CrAl4 (I4/m), (001) surface, 10.3 Å film by r²SCAN (remark: doubtful) => WF 4.4 eV
Ag3Al, slab model of the (11-20) surface, approximately 9 Å thick, with Au on the outermost Ag sites by HSE12s (remark: doubtful) => WF 4.7 eV
Ta2VFe (110) (Fm-3m, #225), 4.3-Å-thick slab by MS0 => WF 4.5 eV
Zr2PtSi2Ge, slab model of the (100) surface, about 8 Å thick, orientation given in the ordered crystal's axes, with titanium in place of the outermost germanium by PBEsol => WF 4.0 eV
RhPt2Ga2 (10-10) (P-3m1, #164), 10.7-Å-thick slab by HSE06 => WF 4.5 eV
VRh4Pt4 (110) (I4/mmm, #139), 11.5-Å-thick slab by r²SCAN => WF 5.2 eV
CdO, slab model of the (10-10) surface, approximately 13 Å thick, with Se on the outermost O sites by HSE06 => WF 5.3 eV
La3ZnIn2 (10-10) (P-3m1, #164), 9.4-Å-thick slab by N12 => WF 2.8 eV
CaZrIr2Al (100) (I-4m2, #119), 4.2-Å-thick slab by HSE06 => WF 3.3 eV
B5As3Sb2 (C2), (100) surface, 3.9 Å film by TM (remark: doubtful) => WF 4.7 eV
BaCrS2 (100) (P4/nmm, #129), 6.8-Å-thick slab by r²SCAN => WF 3.3 eV
TiAg, (101) film, about 14 Å thick by BLYP => WF 3.5 eV
PtPd8Sn2 (001) (Immm, #71), 5.9-Å-thick slab by r2SCAN+SOC => WF 4.9 eV
Ti2N (11-20) (P-31m, #162), 10.2-Å-thick slab by r2SCAN+D3(BJ) => WF 3.3 eV
PdAuIn2, slab model of the (110) surface, approximately 12 Å thick, with Cu on the outermost In sites by PBEsol => WF 4.9 eV
LaTaGe (P4/nmm), (100) surface, 10.1 Å film by BEEF-vdW => WF 3.4 eV
Ta2Co3Au2 (0001) (R-3m, #166), 13.3-Å-thick slab by PBEsol+SOC => WF 5.0 eV
HfTi2C (100) (Cmmm, #65), 11.4-Å-thick slab by mBEEF => WF 4.0 eV
TaNb2Al (110) (P4/mmm, #123), 4.8-Å-thick slab by r²SCAN => WF 4.8 eV
CaMg3 (10-11) (P6_3/mmc, #194), 3.9-Å-thick slab by r²SCAN => WF 3.2 eV
Ca6ZnAl (100) (I4/mmm, #139), 10.5-Å-thick slab by HSE06 => WF 3.0 eV
ZrCu2Zn (110) (Fm-3m, #225), 8.7-Å-thick slab by HSE12s => WF 3.9 eV
Nb2Se, (100) film, about 14 Å thick, with Sb for the outermost Nb by optB88-vdW => WF 4.2 eV
GdAu2Si2 (100) (I4/mmm, #139), 4.2-Å-thick slab by HSE06 => WF 4.3 eV